Relaxed structures from a DFT study of interstitial H near the interface of HfO2 on GaN(0001)

They can include metastable forms and reference structures, such as a clean host or a free molecule. Learned potentials proposed many of the starting structures, and made any amorphous part.

A periodic cell (Ga75H5Hf36N75O73, net moment 1 μB), relaxed in r2SCAN:
264
Lattice="11.4785 0 0 -0.4415 11.47 0 0.3635 -0.1144 23.3649" pbc="T T T"
N 6.718 0.408 0.071
N 8.944 2.591 0.052
N 5.779 3.354 0.062
N 2.564 3.962 0.111
N 10.983 4.717 0.124
N 4.899 6.36 0.107
N 1.837 7.012 0.131
N 10.252 7.864 0.093
N 0.998 10.242 0.104
N 0.568 1.577 0.156
N 7.004 8.625 0.207
N 4.168 9.333 0.212
N 8.015 5.625 0.255
N 9.329 10.914 0.317
N 3.67 0.96 0.353
Ga 4.373 4.549 0.712
Ga 0.558 8.419 0.695
Ga 8.82 9.066 0.721
Ga 8.483 0.833 0.766
Ga 10.729 2.903 0.789
Ga 7.548 3.775 0.763
Ga 1.263 5.252 0.794
Ga 9.842 6.098 0.812
Ga 5.846 10.071 0.841
Ga 2.798 10.58 0.76
Ga 5.393 1.607 0.865
Ga 2.247 2.183 0.879
Ga 6.636 6.846 0.936
Ga 3.557 7.585 0.88
Ga -0.338 11.372 0.974
N 8.473 0.747 2.735
N 7.581 3.802 2.735
N 4.453 4.557 2.707
N 0.518 8.377 2.695
N 8.888 9.12 2.719
N 5.383 1.525 2.796
N 2.275 2.236 2.813
N 10.682 2.987 2.767
N 1.363 5.302 2.754
N 9.783 6.086 2.768
N 6.672 6.84 2.84
N 3.585 7.603 2.805
N 5.832 9.961 2.793
N 2.734 10.65 2.752
N -0.37 11.397 2.869
Ga 6.719 0.259 3.421
Ga 3.614 0.961 3.402
Ga 0.511 1.73 3.444
Ga 8.905 2.52 3.391
Ga 5.806 3.319 3.385
Ga 2.705 4.037 3.384
Ga 11.089 4.785 3.399
Ga 8.026 5.572 3.418
Ga 4.895 6.317 3.42
Ga 1.802 7.093 3.387
Ga 10.231 7.879 3.374
Ga 7.138 8.65 3.408
Ga 4.062 9.402 3.395
Ga 0.986 10.121 3.418
Ga 9.312 10.898 3.401
N 5.821 3.294 5.339
N 2.725 4.038 5.339
N 1.822 7.101 5.345
N 10.223 7.868 5.346
N 6.711 0.225 5.362
N 3.611 0.97 5.354
N 0.513 1.732 5.382
N 8.9 2.509 5.353
N 11.102 4.798 5.366
N 8.02 5.577 5.371
N 4.92 6.338 5.366
N 7.141 8.632 5.366
N 4.055 9.388 5.352
N 0.959 10.132 5.372
N 9.331 10.907 5.356
Ga 8.472 0.721 6.006
Ga 5.382 1.498 5.964
Ga 2.285 2.251 5.977
Ga 10.666 3.006 5.995
Ga 7.586 3.791 5.996
Ga 4.489 4.553 5.977
Ga 1.407 5.314 5.972
Ga 9.785 6.091 5.996
Ga 6.688 6.853 6.007
Ga 3.588 7.612 5.99
Ga 0.498 8.356 6.021
Ga 8.903 9.132 6.021
Ga 5.815 9.907 5.99
Ga 2.727 10.653 5.99
Ga 11.103 11.409 5.987
N 5.395 1.487 7.905
N 2.287 2.251 7.927
N 4.514 4.554 7.916
N 1.428 5.312 7.923
N 5.806 9.906 7.937
N 2.716 10.649 7.936
N 11.102 11.411 7.939
N 8.478 0.706 7.96
N 10.679 2.999 7.952
N 7.602 3.793 7.954
N 9.782 6.085 7.973
N 6.689 6.861 7.971
N 3.584 7.611 7.95
N 0.481 8.345 7.985
N 8.905 9.134 7.982
Ga 3.629 0.973 8.524
Ga 5.822 3.266 8.544
Ga 2.771 4.03 8.548
Ga 11.118 4.82 8.494
Ga 6.701 0.208 8.577
Ga 0.537 1.7 8.579
Ga 8.908 2.49 8.568
Ga 8.017 5.588 8.615
Ga 4.908 6.338 8.581
Ga 1.826 7.089 8.605
Ga 7.131 8.661 8.617
Ga 4.052 9.391 8.586
Ga 0.944 10.143 8.572
Ga 9.36 10.909 8.644
Ga 10.191 7.852 8.685
H 0.746 3.798 9.988
N 3.666 0.956 10.441
N 0.064 4.456 10.383
N 6.712 0.206 10.523
N 8.899 2.474 10.543
N 5.841 3.249 10.471
N 2.859 3.986 10.498
N 4.862 6.343 10.538
N 4.046 9.399 10.541
N 0.939 10.134 10.507
N 0.582 1.666 10.561
N 7.962 5.607 10.573
N 1.807 7.096 10.589
N 7.111 8.702 10.563
N 9.38 10.935 10.614
N 10.147 7.873 10.655
Ga 5.402 1.486 11.144
Ga 2.395 2.207 11.11
Ga 10.666 2.907 11.104
Ga 7.569 3.782 11.062
Ga 6.622 6.932 11.098
Ga 2.708 10.679 11.076
Ga 8.442 0.669 11.181
Ga 4.577 4.522 11.181
Ga 1.63 5.278 11.227
Ga 3.572 7.651 11.189
Ga 0.453 8.395 11.154
Ga 8.853 9.185 11.348
Ga 5.773 9.954 11.258
Ga 11.159 11.386 11.284
Ga 9.565 6.193 11.598
O 5.353 1.335 12.948
O 10.62 2.803 12.949
O 7.557 3.685 12.921
O 6.285 7.04 12.918
H 8.807 9.252 12.903
O 2.527 10.941 12.867
O 2.501 2.207 12.973
O 4.925 4.394 13.012
O 2.188 5.272 12.996
O 0.61 8.591 13.025
O 8.318 0.648 13.105
O 3.362 7.894 13.072
O 5.649 10.013 13.119
O 0.338 0.046 13.158
O 8.713 6.225 13.325
Hf 8.831 2.496 13.941
Hf 1.564 6.994 13.877
Hf 0.757 1.933 13.984
Hf 6.727 5.325 14.015
Hf 3.909 0.814 14.121
Hf 5.078 8.175 14.186
Hf 1.237 10.16 14.355
O 11.415 5.95 14.639
Hf 6.906 11.107 14.637
Hf 3.825 4.494 14.67
O 4.913 6.225 14.732
O 6.8 9.031 14.976
O 8.881 4.144 15.095
O 1.894 0.781 15.177
O 1.547 3.36 15.224
Hf 9.48 6.232 15.165
O 3.117 10.433 15.161
O 10.442 1.873 15.394
O 2.479 5.937 15.435
O 5.585 0.393 15.522
O 7.753 1.726 15.546
O 4.035 2.486 15.501
O 1.464 8.257 15.5
O 5.897 4.155 15.608
O 7.481 6.404 15.726
O -0.142 10.162 15.828
O 8.545 10.709 15.878
O 4.279 8.426 16.18
Hf 0.738 4.899 16.291
O 9.69 7.965 16.301
Hf 10.692 0.182 16.664
Hf 5.972 2.247 16.652
Hf 7.773 8.808 16.677
Hf 9.336 3.147 16.94
O 10.007 5.229 16.887
Hf 4.215 10.443 16.864
Hf 2.487 2.193 17.017
Hf 2.946 7.184 17.019
O 6.254 10.182 17.143
Hf 0.009 8.614 17.231
O 2.439 4.325 17.336
O 4.578 5.803 17.276
Hf 6.601 5.508 17.428
O 7.453 3.529 17.519
O 0.718 6.568 17.485
O 0.834 1.172 17.568
O 11.421 3.565 17.57
O 3.528 0.52 17.717
O 2.01 8.919 17.916
O 9.777 1.445 18.049
O 6.782 7.534 17.976
O 4.435 2.853 18.101
O 10.616 10.233 18.209
O 6.082 0.916 18.299
O 8.191 9.563 18.676
Hf 3.772 4.722 18.824
O 8.451 5.883 18.78
Hf 10.438 5.671 18.863
O 4.43 9.844 18.85
O 3.073 6.739 19.072
O 10.538 7.695 19.127
Hf 11.526 2.267 19.18
Hf 6.378 10.588 19.169
O 2.147 2.736 19.316
O 5.823 4.917 19.271
Hf 4.317 1.195 19.601
O 10.054 3.744 19.585
Hf 7.879 7.606 19.733
Hf 2.868 8.952 19.739
Hf 9.637 10.497 19.955
O 11.399 0.584 20.321
O 8.35 0.197 20.422
O 2.351 10.735 20.378
O 6.431 8.967 20.481
O 5.704 0.1 20.727
O 5.55 2.54 20.668
O 1.372 5.127 20.665
O 1.361 7.92 20.872
O 3.887 4.7 20.983
O 9.04 8.748 20.992
O 10.079 5.914 21.052
O 4.005 7.914 21.13
Hf 6.128 4.441 21.172
O 6.894 6.476 21.187
O 2.949 1.512 21.331
O 11.652 2.881 21.265
O 7.921 3.451 21.253
Hf 10.849 7.856 21.298
O 11.155 9.887 21.255
Hf 2.122 3.354 21.442
Hf 2.628 6.447 21.417
Hf 7.082 1.366 21.497
Hf 1.436 -0.039 21.622
Hf 9.968 3.94 21.636
Hf 5.776 8.037 22.078
H 8.271 5.756 22.631
H 3.993 0.946 22.699
H 9.801 10.791 22.671

A periodic cell (Ga75H5Hf36N75O73, charge +1), relaxed in HSE06:
264
Lattice="11.4785 0 0 -0.4415 11.47 0 0.3635 -0.1144 23.3649" pbc="T T T"
N 6.714 0.415 0.082
N 8.945 2.595 0.078
N 5.775 3.365 0.07
N 2.561 3.972 0.119
N 4.891 6.375 0.116
N 10.246 7.867 0.107
N 0.992 10.248 0.116
N 0.561 1.581 0.188
N 10.974 4.72 0.154
N 1.834 7.017 0.15
N 6.995 8.631 0.214
N 4.164 9.339 0.224
N 8.008 5.634 0.274
N 9.325 10.916 0.329
N 3.664 0.967 0.36
Ga 4.37 4.561 0.709
Ga 0.555 8.425 0.696
Ga 8.811 9.071 0.723
Ga 8.48 0.835 0.773
Ga 10.725 2.906 0.807
Ga 7.543 3.781 0.763
Ga 1.257 5.256 0.801
Ga 9.833 6.103 0.826
Ga 5.838 10.074 0.846
Ga 2.793 10.587 0.764
Ga 5.387 1.616 0.867
Ga 2.245 2.19 0.882
Ga 6.625 6.855 0.942
Ga 3.554 7.598 0.888
Ga -0.343 11.371 0.984
N 8.464 0.747 2.742
N 7.567 3.805 2.739
N 4.446 4.565 2.71
N 0.512 8.384 2.701
N 8.876 9.126 2.724
N 5.376 1.53 2.8
N 2.271 2.241 2.819
N 10.675 2.993 2.798
N 1.353 5.306 2.777
N 9.776 6.09 2.794
N 6.658 6.848 2.846
N 3.578 7.609 2.815
N 5.824 9.965 2.8
N 2.728 10.654 2.76
N -0.378 11.396 2.88
Ga 6.708 0.262 3.42
Ga 3.61 0.963 3.4
Ga 0.512 1.724 3.433
Ga 8.885 2.52 3.378
Ga 5.793 3.323 3.383
Ga 2.704 4.038 3.376
Ga 11.081 4.789 3.406
Ga 8.004 5.575 3.406
Ga 4.884 6.323 3.423
Ga 1.798 7.104 3.379
Ga 10.225 7.896 3.363
Ga 7.127 8.655 3.409
Ga 4.056 9.407 3.398
Ga 0.982 10.126 3.419
Ga 9.304 10.901 3.404
N 8.873 2.503 5.345
N 5.805 3.296 5.343
N 2.724 4.036 5.339
N 1.818 7.115 5.348
N 10.217 7.892 5.339
N 6.697 0.224 5.364
N 3.602 0.973 5.355
N 0.514 1.723 5.375
N 11.091 4.801 5.437
N 7.99 5.578 5.362
N 4.903 6.339 5.374
N 7.131 8.634 5.37
N 4.046 9.391 5.359
N 0.954 10.135 5.378
N 9.322 10.915 5.363
Ga 10.639 2.949 5.931
Ga 1.444 5.332 5.928
Ga 9.73 6.138 5.933
Ga 8.451 0.714 6.004
Ga 5.371 1.498 5.963
Ga 2.282 2.25 5.972
Ga 7.566 3.79 5.987
Ga 4.483 4.555 5.988
Ga 6.665 6.861 6.005
Ga 3.585 7.622 5.997
Ga 0.493 8.366 6.02
Ga 8.887 9.144 6.022
Ga 5.804 9.908 5.993
Ga 2.721 10.657 5.99
Ga 11.096 11.405 5.988
N 5.383 1.485 7.904
N 2.277 2.258 7.921
N 10.655 2.973 7.936
N 7.583 3.79 7.943
N 4.481 4.556 7.932
N 1.412 5.319 7.935
N 9.757 6.1 7.939
N 5.799 9.899 7.943
N 2.71 10.655 7.938
N 11.095 11.428 7.942
N 8.464 0.706 7.957
Ga 11.095 4.787 8.005
N 6.674 6.858 7.97
N 3.569 7.608 7.962
N 0.48 8.352 7.987
N 8.898 9.134 7.986
Ga 3.619 0.977 8.524
Ga 5.798 3.263 8.536
Ga 6.687 0.203 8.578
Ga 0.54 1.717 8.582
Ga 8.874 2.485 8.57
Ga 2.735 4.023 8.566
Ga 7.993 5.579 8.594
Ga 4.897 6.339 8.594
Ga 1.817 7.105 8.627
Ga 7.121 8.654 8.625
Ga 4.042 9.395 8.591
Ga 0.938 10.16 8.569
Ga 9.352 10.915 8.636
Ga 10.195 7.864 8.67
H 11.117 5.247 10.066
N 3.639 0.983 10.442
N 6.704 0.205 10.52
N 0.553 1.765 10.544
N 8.903 2.491 10.53
N 5.809 3.251 10.462
N 2.768 4.02 10.505
N 7.977 5.588 10.545
N 4.033 9.408 10.544
N 0.924 10.176 10.504
N 4.865 6.343 10.555
N 1.797 7.09 10.61
N 10.175 7.85 10.64
N 7.112 8.681 10.573
N 9.377 10.937 10.6
Ga 7.545 3.773 11.047
N 11.117 4.906 11.025
Ga 5.388 1.481 11.148
Ga 2.367 2.233 11.113
Ga 10.668 3.003 11.095
Ga 6.64 6.905 11.125
Ga 2.702 10.699 11.083
Ga 8.441 0.675 11.169
Ga 4.537 4.522 11.166
Ga 3.572 7.657 11.199
Ga 0.466 8.43 11.154
Ga 11.579 -0.028 11.267
Ga 1.579 5.276 11.29
Ga 8.864 9.174 11.335
Ga 5.772 9.946 11.261
Ga 9.597 6.175 11.463
O 5.351 1.286 12.946
O 10.602 2.771 12.932
O 7.552 3.676 12.903
H 8.849 9.245 12.891
O 2.512 10.969 12.87
O 2.494 2.269 12.98
O 4.87 4.296 12.988
O 2.217 5.283 13.04
O 6.377 6.939 12.957
O 0.628 8.6 13.019
O 0.339 0.086 13.129
O 8.311 0.634 13.085
O 3.398 7.89 13.077
O 5.664 9.954 13.118
O 9.036 6.224 13.19
Hf 8.827 2.474 13.931
Hf 1.586 7.046 13.926
Hf 0.735 1.956 13.99
Hf 3.902 0.822 14.138
Hf 6.601 5.179 14.061
Hf 5.139 8.093 14.191
Hf 1.218 10.2 14.353
Hf 3.602 4.434 14.539
Hf 6.888 11.101 14.62
O 11.453 5.974 14.656
O 4.816 6.129 14.67
O 6.818 9.026 14.985
O 8.9 4.129 15.068
Hf 9.469 6.214 15.104
O 1.858 0.805 15.169
O 1.559 3.425 15.183
O 3.072 10.477 15.185
O 10.447 1.882 15.383
O 5.573 0.389 15.524
O 7.735 1.712 15.511
O 3.999 2.49 15.485
O 2.465 5.96 15.472
O 1.459 8.293 15.505
O 7.464 6.333 15.625
O 5.911 4.12 15.67
O 11.314 10.163 15.815
O 8.542 10.741 15.87
O 4.281 8.426 16.134
Hf 0.739 4.933 16.316
O 9.689 7.95 16.275
Hf 10.712 0.196 16.675
Hf 5.984 2.242 16.664
Hf 7.82 8.876 16.678
Hf 9.362 3.157 16.919
O 10.017 5.238 16.866
Hf 4.205 10.435 16.861
Hf 2.507 2.207 17.043
Hf 2.975 7.187 17.039
O 6.243 10.183 17.147
Hf 0.003 8.612 17.216
O 2.462 4.334 17.336
O 4.627 5.87 17.317
Hf 6.643 5.502 17.416
O 7.488 3.506 17.515
O 0.717 6.586 17.505
O 0.842 1.185 17.569
O 11.426 3.574 17.571
O 3.534 0.529 17.725
O 6.866 7.529 17.919
O 2.02 8.91 17.915
O 9.792 1.462 18.038
O 4.432 2.844 18.106
O 10.607 10.229 18.196
O 6.085 0.916 18.315
O 8.188 9.581 18.685
Hf 3.817 4.737 18.81
O 8.439 5.855 18.789
O 4.417 9.848 18.846
Hf 10.413 5.675 18.86
O 3.064 6.729 19.093
O 10.5 7.693 19.129
Hf 11.528 2.272 19.185
Hf 6.37 10.582 19.172
O 2.134 2.754 19.324
O 5.858 4.882 19.254
Hf 4.335 1.183 19.608
O 10.082 3.756 19.602
Hf 7.884 7.608 19.724
Hf 2.857 8.951 19.75
Hf 9.638 10.495 19.958
O 11.403 0.577 20.31
O 8.353 0.187 20.429
O 2.34 10.725 20.39
O 6.425 8.938 20.455
O 5.714 0.09 20.731
O 5.564 2.527 20.68
O 1.357 5.13 20.754
O 1.356 7.914 20.879
O 3.899 4.705 20.964
O 9.036 8.745 20.992
O 10.076 5.917 21.056
O 3.998 7.931 21.145
Hf 6.152 4.426 21.157
O 6.888 6.472 21.185
O 2.949 1.502 21.332
O 11.662 2.862 21.28
O 7.939 3.438 21.271
Hf 10.842 7.854 21.304
O 11.144 9.888 21.266
Hf 2.132 3.355 21.433
Hf 2.634 6.447 21.429
Hf 7.092 1.356 21.5
Hf 1.432 -0.036 21.622
Hf 9.991 3.943 21.647
Hf 5.776 8.031 22.074
H 3.979 0.954 22.707
H 8.272 5.764 22.651
H 9.805 10.79 22.686

A periodic cell (Ga75H5Hf36N75O73, charge +1), relaxed in HSE06:
264
Lattice="11.4785 0 0 -0.4415 11.47 0 0.3635 -0.1144 23.3649" pbc="T T T"
N 6.723 0.417 0.084
N 8.952 2.594 0.067
N 5.786 3.371 0.069
N 2.569 3.97 0.115
N 10.98 4.714 0.137
N 4.891 6.382 0.135
N 10.252 7.867 0.11
N 0.996 10.245 0.122
N 0.573 1.583 0.179
N 1.836 7.015 0.16
N 7.004 8.633 0.221
N 4.166 9.339 0.231
N 8.012 5.635 0.273
N 9.332 10.918 0.339
N 3.671 0.969 0.362
Ga 4.377 4.562 0.719
Ga 0.556 8.423 0.712
Ga 8.822 9.071 0.739
Ga 8.489 0.838 0.781
Ga 10.732 2.904 0.807
Ga 7.557 3.783 0.77
Ga 1.26 5.25 0.805
Ga 9.839 6.099 0.822
Ga 2.796 10.59 0.771
Ga 5.395 1.619 0.867
Ga 2.25 2.189 0.892
Ga 3.552 7.596 0.908
Ga 5.847 10.079 0.853
Ga 6.638 6.854 0.951
Ga -0.335 11.378 0.988
N 8.474 0.754 2.75
N 7.583 3.808 2.746
N 4.453 4.564 2.716
N 0.516 8.383 2.713
N 8.888 9.125 2.736
N 5.385 1.533 2.799
N 2.276 2.245 2.826
N 10.683 2.993 2.782
N 1.362 5.305 2.766
N 9.785 6.09 2.781
N 3.582 7.611 2.829
N 5.832 9.968 2.803
N 2.734 10.657 2.762
N 6.672 6.847 2.855
N -0.369 11.404 2.885
Ga 6.719 0.267 3.423
Ga 3.617 0.968 3.401
Ga 0.512 1.736 3.449
Ga 8.906 2.527 3.397
Ga 5.807 3.325 3.385
Ga 2.706 4.045 3.389
Ga 11.089 4.789 3.407
Ga 8.027 5.578 3.425
Ga 4.895 6.324 3.425
Ga 1.799 7.096 3.395
Ga 10.229 7.882 3.383
Ga 7.136 8.657 3.413
Ga 4.062 9.411 3.402
Ga 0.987 10.128 3.423
Ga 9.314 10.904 3.409
N 5.821 3.298 5.343
N 2.723 4.046 5.348
N 6.711 0.23 5.367
N 3.614 0.975 5.354
N 0.511 1.741 5.39
N 8.905 2.517 5.365
N 11.102 4.803 5.379
N 8.022 5.584 5.383
N 4.918 6.343 5.374
N 1.818 7.103 5.359
N 10.22 7.87 5.363
N 7.138 8.639 5.374
N 4.054 9.395 5.36
N 0.96 10.14 5.381
N 9.331 10.914 5.368
Ga 8.469 0.729 6.002
Ga 5.382 1.503 5.96
Ga 2.288 2.253 5.964
Ga 10.669 3.015 6.002
Ga 7.586 3.796 5.989
Ga 4.49 4.557 5.973
Ga 1.402 5.317 5.976
Ga 9.789 6.09 6.005
Ga 6.684 6.861 5.999
Ga 3.586 7.62 5.983
Ga 0.498 8.366 6.014
Ga 8.898 9.139 6.017
Ga 5.813 9.915 5.99
Ga 2.728 10.662 5.987
Ga 11.104 11.419 5.984
N 5.395 1.488 7.903
N 2.293 2.249 7.912
N 4.511 4.554 7.917
N 1.425 5.314 7.941
N 3.577 7.62 7.949
N 5.804 9.909 7.942
N 2.717 10.659 7.937
N 11.104 11.428 7.941
N 8.473 0.72 7.96
N 10.685 3.006 7.974
N 7.602 3.8 7.952
N 9.796 6.071 7.996
N 6.679 6.867 7.971
N 0.48 8.358 7.986
N 8.899 9.143 7.989
Ga 3.631 0.981 8.519
Ga 5.825 3.264 8.527
Ga 2.761 4.019 8.523
Ga 11.15 4.792 8.531
Ga 6.698 0.212 8.574
Ga 0.552 1.72 8.571
Ga 8.904 2.5 8.566
Ga 8.007 5.593 8.58
Ga 4.893 6.341 8.559
Ga 1.823 7.101 8.591
Ga 10.193 7.858 8.638
Ga 7.121 8.662 8.611
Ga 4.047 9.399 8.581
Ga 0.945 10.16 8.558
Ga 9.359 10.93 8.618
N 3.658 0.977 10.441
N 6.71 0.204 10.522
N 0.593 1.721 10.547
N 8.909 2.504 10.541
N 5.851 3.244 10.456
N 2.838 3.981 10.46
N 11.338 4.678 10.529
N 4.803 6.34 10.528
N 4.029 9.405 10.54
N 0.931 10.161 10.497
N 7.894 5.621 10.553
N 1.776 7.093 10.583
N 10.152 7.898 10.636
N 7.099 8.69 10.572
N 9.379 10.981 10.591
H 10.752 5.441 10.834
Ga 5.398 1.484 11.146
Ga 2.393 2.229 11.114
Ga 10.697 2.942 11.07
Ga 7.563 3.78 11.079
Ga 4.566 4.5 11.124
Ga 1.625 5.245 11.136
Ga 6.508 6.941 11.104
Ga 0.467 8.428 11.146
Ga 2.705 10.702 11.078
Ga 8.432 0.706 11.175
Ga 3.53 7.666 11.188
Ga 11.602 -0.04 11.256
Ga 8.829 9.284 11.316
Ga 5.753 9.961 11.269
Ga 9.2 6.551 11.528
O 5.356 1.288 12.944
O 10.614 2.803 12.917
O 7.564 3.697 12.938
H 8.828 9.229 12.874
O 2.507 10.998 12.86
O 2.519 2.341 12.996
O 4.857 4.265 12.95
O 2.121 5.26 12.95
O 6.366 6.942 12.95
O 0.607 8.598 13.006
O 0.34 0.074 13.12
O 8.312 0.635 13.096
O 3.37 7.871 13.067
O 5.643 9.942 13.122
O 9.036 6.258 13.246
Hf 8.846 2.473 13.947
Hf 1.537 7.024 13.903
Hf 0.72 1.931 13.981
Hf 6.516 5.161 14.083
Hf 3.919 0.824 14.151
Hf 5.111 8.076 14.188
Hf 1.237 10.187 14.345
Hf 3.438 4.366 14.382
O 4.754 6.072 14.627
Hf 6.891 11.093 14.641
O 11.425 5.965 14.669
O 6.8 9.014 14.983
O 8.986 4.098 15.112
O 1.88 0.799 15.15
O 1.538 3.419 15.157
Hf 9.457 6.185 15.174
O 3.092 10.456 15.163
O 10.473 1.821 15.352
O 2.439 5.911 15.418
O 5.574 0.397 15.534
O 7.762 1.703 15.533
O 3.992 2.526 15.458
O 1.474 8.274 15.473
O 7.449 6.331 15.624
O 6.028 4.107 15.731
O -0.144 10.14 15.806
O 8.545 10.711 15.866
O 4.284 8.394 16.121
Hf 0.727 4.912 16.325
O 9.685 7.925 16.311
Hf 10.73 0.164 16.671
Hf 6.005 2.241 16.685
Hf 7.804 8.853 16.679
O 10.041 5.222 16.928
Hf 4.198 10.406 16.859
Hf 2.509 2.207 17.043
Hf 9.378 3.124 16.958
Hf 2.978 7.131 17.005
O 6.235 10.186 17.137
Hf 0.029 8.595 17.222
O 4.636 5.841 17.303
O 2.443 4.345 17.356
Hf 6.647 5.471 17.427
O 11.46 3.471 17.498
O 0.755 6.583 17.472
O 0.874 1.123 17.569
O 7.524 3.483 17.583
O 3.564 0.535 17.703
O 6.836 7.518 17.916
O 2.057 8.9 17.878
O 9.81 1.415 18.042
O 4.444 2.849 18.096
O 10.605 10.202 18.19
O 6.116 0.932 18.337
O 8.171 9.569 18.681
Hf 3.817 4.737 18.815
O 8.449 5.892 18.819
O 4.42 9.853 18.848
Hf 10.411 5.706 18.901
O 3.075 6.725 19.068
O 10.622 7.705 19.134
Hf 11.556 2.241 19.171
Hf 6.368 10.591 19.173
O 2.159 2.715 19.306
O 5.863 4.887 19.263
Hf 4.344 1.193 19.604
O 10.119 3.748 19.565
Hf 7.812 7.617 19.74
Hf 2.868 8.917 19.731
Hf 9.639 10.48 19.95
O 11.413 0.556 20.3
O 8.359 0.174 20.433
O 2.326 10.682 20.387
O 6.401 8.957 20.482
O 5.715 0.093 20.735
O 5.569 2.527 20.681
O 1.394 5.107 20.736
O 1.375 7.901 20.895
O 3.915 4.693 20.97
O 9.041 8.709 20.953
O 10.107 5.901 21.062
O 4.005 7.902 21.137
Hf 6.159 4.419 21.168
O 6.867 6.474 21.203
O 2.961 1.482 21.321
O 11.678 2.846 21.262
O 7.954 3.433 21.257
Hf 10.858 7.854 21.311
O 11.125 9.883 21.286
Hf 2.147 3.338 21.444
Hf 7.101 1.352 21.501
Hf 2.643 6.435 21.457
Hf 1.441 -0.058 21.621
Hf 10.01 3.921 21.636
Hf 5.76 8.038 22.107
H 8.276 5.758 22.649
H 3.983 0.954 22.71
H 9.811 10.789 22.696
